Calculated properties

Q: What does GGA-PBEsol give for the band of the bend of OH bonded to Si (mixed with the motion of the slab's own bonds; Si-O stretch of OH bonded to Si; the 2nd highest in wavenumber of 3 such; one mode per cell) at the reacting site before the step O-H* + SiMe3(OEt) → O-SiMe2(OEt)* + CH4 on amorphous SiO$_{2}$ surface model (OH coverage = 4.1 nm⁻²) (A$_{cell}$ = 1.5 nm²) (remark: not checked against measurements; one small patch, and a learned potential made the glass; less sure, as it couples to atoms that were held; rough, from few k-points)?
A: The infrared intensity per cell, sum of the two in-plane polarizations is 190 km/mol.